Cd(C5H3O2N2)(N3) in P21/c; DD-r2SCANH with spin-orbit coupling; excess of the least direct gap over the band gap by DD-r2SCANH: 0.03 eV
Ag2Sr in Imma; r²SCAN; bulk modulus: 46 GPa
(310)-oriented γ-triphosphorus pentanitride surface in Imm2; r²SCAN (remark: may be polar); surface energy: 1.98 J/m2
strontianite (strontium carbonate); HSE06+D3; formation energy: -2.44 eV/atom [measured: formation enthalpy -1220.1 kJ/mol (298 K)]
Zr8Mg in C2/m; r²SCAN; bulk modulus: 87 GPa
AgGaTeS in Cc, (010) surface; r2SCAN+rVV10; ionization potential: 5.67 eV
CdGe2I6 in P-31m; r2SCAN+rVV10; electrons' distance to the next band at their edge: 1.19 eV; holes' least distance to the next band, among the states near their edge: 0.15 eV; hole mass in the lightest direction: 0.83 mₑ; hole mass in the heaviest direction: 1.81 mₑ; distance from the holes' edge to the other spin's: 0.00 eV; holes' distance to the next band at their edge: 0.16 eV
GaLaTe2 in P21/m; DD-r2SCANH with spin-orbit coupling; theoretical band gap: 1.50 eV